compound; symmetry; case; theory; remark; result
Ba4Ca5; I4/mmm; substitutional La impurity at the Ba site, 1 in 12; PET-OMat-S (machine-learned potential); -; energy of substitution 0.47 eV
In2Ga5GeP2Sb6; Cm; middle pair; r2SCAN; -; "density of states within about 0.4 eV of the Fermi energy 0.065 states/eV per atom; pair binding energy (negative = bound) -0.324 eV"
VNiP; P-62m; Se substituting for P (3-fold site), 1 in 9; HSE06; -; energy of substitution 1.78 eV
HfPtNi4; F-43m; substitutional Co impurity at the Pt site, 1 in 4; MACE-MPA-0 (machine-learned potential); -; energy of substitution 1.49 eV
InAl3P3As; Pmm2; neutral P vacancy (site 3 of 3), 64-atom cell, from the pure elements; HSE06; doubtful: it includes the strain energy of another functional's geometry; E_f 4.87 eV
BaCaZn; C2/m; (010) surface, 6.7 Å film; HSEsol; doubtful: it includes the strain energy of another functional's geometry; specific surface energy 0.46 J/m^2
LiBaBi; P6_3/mmc; -; PBEsol; -; "elastic constant C13 18.95 GPa; elastic constant C33 39.71 GPa; elastic constant C44 25.78 GPa; Voigt-Reuss-Hill Poisson ratio ν_VRH 0.193; longitudinal acoustic velocity (polycrystalline average) 3.153 km/s; aggregate shear-wave velocity V_S 1.946 km/s"
RuGa2Al6; P31m; neutral Al antisite on the Ga site, 27-atom cell; r2SCAN; -; density of states within about 0.4 eV of the Fermi energy 0.264 states/eV per atom
MoVS2Se2; Pm; neutral S antisite on the Mo site (next to 4 S and 2 Se), 24-atom cell, from the pure elements; LDA; doubtful: it includes the strain energy of another functional's geometry; E_f 5.12 eV
Y2GaSi2; P4/mbm; Cu substituting for Ga, 1 in 6; r2SCAN; -; "cell length a 6.906 angstrom; cell parameter along the c axis 4.259 angstrom; average distance from the dopant site to its 4 nearest neighbors 2.652 angstrom; ΔV_atom/V_atom -1.268 %"
HfGe3O8; P2/m; -; DD-r2SCANH; -; "theoretical largest spacing between adjacent energy levels near the Fermi level 4.507 eV; theoretical gap between the highest occupied and lowest unoccupied levels 4.507 eV"
CuAgIn12Bi2; I4/mmm; -; GAM; -; theoretical energy gap 0.00 eV
ordered Hf0.5Zr1.5S3; C2/m; substitutional C impurity at the S site (site 2 of 2), 1 in 18; r2SCAN; -; "cell length a 6.276 angstrom; unit-cell parameter b 10.82 angstrom; cell parameter along the c axis 6.302 angstrom; average distance from the dopant site to its 4 nearest neighbors 2.215 angstrom; ΔV_atom/V_atom -0.731 %"
CoCuAl3; R3m; -; PBEsol+DMFT; -; "largest local d moment surviving at long times in the paramagnet 0.417 μ_B; max. d-shell μ_inst 1.454 μ_B; quasiparticle mass enhancement factor m*/m_b 1.486"
Mg2AgF5; Cmcm; neutral O in an interstitial position, 48-atom cell; GW (G0W0@r2SCAN); -; theoretical gap between the highest occupied and lowest unoccupied levels 4.246 eV
EuAg4In8; C2/m; neutral In vacancy (site 2 of 4), 26-atom cell, from the pure elements; PBEsol; -; E_f 0.52 eV